Simulation summary

Task: estimate the MACE-MPA-0 (machine-learned potential) result for titanium at the magnesium position in C15b Laves phase MgCu₄Sn (substituted fraction x = 1/4).
Answer: substitutional energy 0.42 eV

Q: What does PET-OMat-S (machine-learned potential) give for lutetium at the yttrium position in a sheet of YCI (substituted fraction x = 1/8)?
A: The substitutional energy is 0.26 eV.

Task: estimate the PET-OMat-S+D3(BJ) (machine-learned potential) result for germanium at the gallium position in GaAlO₃ (R3c, rhombohedral) (substituted fraction x = 1/8).
Answer: substitutional energy 1.89 eV

Q: What does SevenNet-l3i5 (machine-learned potential) give for S substituting for F in rock-salt NaF (Fm-3m) (1 in 16)?
A: The substitutional energy is 5.74 eV.

Task: estimate the DFT-PBEsol result for In substituting for Mg in MgZnSnGeO6 (R3) (1 in 4).
Answer: substitutional energy 4.08 eV

Task: estimate the DFT-PBEsol result for zinc at the aluminum position (6-fold site) in Co₂GaAl₂ (P3m1, trigonal) (substituted fraction x = 1/12).
Answer: substitutional energy 0.98 eV

Q: What does DFT-PBE give for carbon at the nitrogen position (site 2 of 3) in B₂NP (Cm, monoclinic) (substituted fraction x = 1/6)?
A: The substitutional energy is 1.08 eV.

Q: What does DFT-PBEsol give for W substituting for Ta in Li2TaNbO6 (R3) (1 in 4)?
A: The substitutional energy is 3.20 eV.

Task: estimate the DFT (r2SCAN) result for lithium at the sodium position (site 3 of 3) in ordered NaCl₀.₈Br₀.₂ (C2/m, monoclinic) (substituted fraction x = 1/15).
Answer: substitutional energy 0.15 eV

Task: estimate the SCAN result for arsenic at the silicon position (site 6 of 6) in CSi₃ (P3m1, trigonal) (substituted fraction x = 1/24) (remark: doubtful: it includes the strain energy of another functional's geometry).
Answer: substitutional energy 0.44 eV

Task: estimate the MACE-MPA-0 (machine-learned potential) result for cadmium at the aluminum position in ordered Sc₀.₅In₀.₂₅Al₀.₂₅N (Pmm2, orthorhombic) (substituted fraction x = 1/4).
Answer: substitutional energy 3.00 eV

Q: What does PBE+D3(BJ) give for arsenic at the sulfur position (next to 3 Ta) in TaWS₄ (P-6m2, hexagonal) (substituted fraction x = 1/16)?
A: The substitutional energy is 2.40 eV.

Q: What does PBE+D3(BJ) give for phosphorus at the selenium position (site 1 of 2) in ordered In₀.₂₅Ga₀.₇₅Se₀.₅S₀.₅ (P3m1, trigonal) (substituted fraction x = 1/8)?
A: The substitutional energy is 1.43 eV.

Task: estimate the DFT (r2SCAN) result for tin at the antimony position in geversite (platinum diantimonide) (substituted fraction x = 1/16) (remark: doubtful: it includes the strain energy of another functional's geometry).
Answer: substitutional energy 0.31 eV

Task: estimate the PET-OMat-S (machine-learned potential) result for Zn substituting for Al (site 2 of 3) in Al3GaO6 (R3) (1 in 12).
Answer: substitutional energy 5.31 eV

Q: What does PW91 give for tungsten at the tantalum position in HfTa₂C₃ (P-3m1, trigonal) (substituted fraction x = 1/8) (remark: doubtful: it includes the strain energy of another functional's geometry)?
A: The substitutional energy is 1.62 eV.

Task: estimate the BLYP result for silicon at the phosphorus position (next to 4 Ga) in ordered Ga₀.₇₅Al₀.₂₅P (P-4m2, tetragonal) (substituted fraction x = 1/16) (remark: doubtful: it includes the strain energy of another functional's geometry).
Answer: substitutional energy 1.67 eV

Q: What does DFT-PBEsol give for cadmium at the indium position (11-fold site) in Ni₂In₃ (P-3m1, trigonal) (substituted fraction x = 1/18)?
A: The substitutional energy is 0.28 eV.

Q: What does PBE+D3(BJ) give for phosphorus at the sulfur position (site 1 of 3) in TaMoS₃Se (P3m1, trigonal) (substituted fraction x = 1/12)?
A: The substitutional energy is 2.16 eV.

Q: What does DFT (r2SCAN) give for Sn substituting for Nb in Ti2NbN3 (I4/mmm) (1 in 5)?
A: The substitutional energy is 5.15 eV.

Q: What does DFT-PBEsol give for germanium at the gallium position in copper thiogallate (R-3m, rhombohedral) (substituted fraction x = 1/7)?
A: The substitutional energy is 0.42 eV.

Task: estimate the DFT-PBE result for iron at the gallium position in zinc blende gallium monoarsenide (F-43m, cubic) (substituted fraction x = 1/16).
Answer: substitutional energy 1.78 eV

Q: What does PET-OMAD-S (machine-learned potential) give for scandium at the indium position in ordered In₀.₂₅Ga₀.₂₅Al₀.₅N (R3m, rhombohedral) (substituted fraction x = 1/4)?
A: The substitutional energy is -3.77 eV.

Task: estimate the DFT-PBE result for cadmium at the aluminum position (site 2 of 4) in IrAl (P3m1, trigonal) (-3% biaxial strain in the (0001) plane, 1/16 doping).
Answer: substitutional energy 2.19 eV